Calculated properties

Within PET-OMAD-S (machine-learned potential), CdHgTe₂ in P3m1 (remark: without LO-TO splitting) is found to have a top optical phonon of 143 cm-1.